formula; space group; case; theory; remark; result
LuRuO4; P21/c, monoclinic; -; r²SCAN; elastically unstable; "single-crystal elastic constant C44 99.5 GPa; single-crystal elastic constant C55 68.4 GPa; single-crystal elastic constant C66 -22.2 GPa; single-crystal elastic constant C15 11.3 GPa; single-crystal elastic constant C25 20.9 GPa; single-crystal elastic constant C35 -5.5 GPa"
BaCaZnSb2; Cmc21, orthorhombic; -; r2SCAN+rVV10; -; ΔHf -1.04 eV atom⁻¹
RbEuPSe4; P21/m, monoclinic; -; r2SCAN+rVV10; -; "effective mass of electrons along the crystallographic b axis 0.72 mₑ; electron effective mass along an axis tilted 11 degrees from [10−1] 1.1 mₑ; electron effective mass along an axis tilted 8 degrees from [101] 1.6 mₑ"
Cs3RbK2As2; P3m1, trigonal; -; r2SCAN+rVV10; -; "mean Bader basin volume V_Bader of Cs 43.2 Å³; mean Bader basin volume V_Bader of Rb 33.5 Å³; mean Bader basin volume V_Bader of K 26.6 Å³; mean Bader basin volume V_Bader of As 59.1 Å³"
Mo2GeC; P63/mmc, hexagonal; -; r²SCAN; -; "lightness in the CIE L*a*b* color space 81; a* 2; CIE b* 10; CIELAB chroma C* 10"
CoMnGaO4; P4122, tetragonal; -; r2SCAN+U shifted to the HSE06 gap; -; "energy at which direct absorption first reaches 1 per micrometre 3.48 eV; computed absorption onset relative to the band gap 0.20 eV; energy at which direct absorption first reaches 10 per micrometre 3.61 eV; coefficient of direct absorption for 589 nm light 0.00 per μm; ideal solar cell efficiency η (thickness L = 0.5 μm, direct absorption) 1.3 %"
MoGa3; C2/m, monoclinic; -; r²SCAN; -; "solar absorptance at zero transmittance 48 %; light transmittance τv of a 10 nm layer 17 %; spectral width of the hyperbolic regime 0.00 eV; average interband ε₂ between 800 and 2500 nm 13"
Gd2Mo3O12; C2/c; 155Gd Mössbauer spectrum; r²SCAN; -; "Gd Mössbauer isomer shift with respect to a source in SmPd3 0.58 mm/s; quadrupolar coupling constant at the Gd nucleus -2.44 mm/s; Gd-site Vzz -5.53 ×10²¹ V/m²; asymmetry parameter of the electric field gradient at Gd 0.34"
NaLiRuF6; C2/c, monoclinic; -; r²SCAN; -; "average net Bader charge per Na atom 0.92 e; average net Bader charge per Li atom 0.92 e; average net Bader charge per Ru atom 2.21 e; average net Bader charge per F atom -0.67 e"
Rb3SnBr6; R-3; -; r2SCAN+rVV10; -; ΔHf -1.51 eV atom⁻¹
LiPaSnSe4; Imma, orthorhombic; -; r2SCAN+rVV10; -; average volume per atom 28.9 Å³/atom
ScNiSi2; Immm; -; r²SCAN; -; "mean Bader basin volume V_Bader of Sc 10.8 Å³; mean Bader basin volume V_Bader of Ni 15.0 Å³; mean Bader basin volume V_Bader of Si 16.5 Å³"